DFT results

According to r²SCAN, Ba6AuZn2 (C2/m) has a magnetization of 0.006 T and a spin polarisation at the Fermi level of -1 %.